## Er-Ga compound ErGa6 [No. 125], (110) face
r2SCAN results
surface energy: 0.91 J/m2

## (102)-oriented chalcopyrite magnesium silicon nitride surface
r2SCAN results
surface energy: 2.38 J/m2

## Ca12Al8Sb15As [Pm], (001) surface
r2SCAN results
surface energy: 0.51 J/m2

## BeSiP2 [Pca21], (320) surface
r2SCAN results
surface energy: 1.18 J/m2

## (211)-oriented HgAsP surface [No. 24]
r2SCAN results
surface energy: 0.36 J/m2

## (10-1)-oriented K3TeSeSBr surface [No. 6]
r2SCAN results
surface energy: 0.17 J/m2

## (11-26)-oriented CuPt-ordered GaAs0.5P0.5 surface
r2SCAN results
surface energy: 0.97 J/m2

## Sc-Rh-In compound Sc3Rh4In [No. 229], (321) face
r2SCAN results
surface energy: 1.90 J/m2

## CaSc3V2Mo2C8 [P3m1], (10-10) surface
PBEsol results
surface energy: 2.13 J/m2

## Mn-Co-Ga compound MnCo2Ga4 [No. 123], (100) face
r2SCAN results
surface energy: 1.48 J/m2

## (110)-oriented Cs3KNa2Y2O2F10 surface [No. 71]
r²SCAN+rVV10 results
surface energy: 0.44 J/m2

## yttrium osmium silicide YOsSi3 [No. 107], (100) face
PBEsol results
surface energy: 1.59 J/m2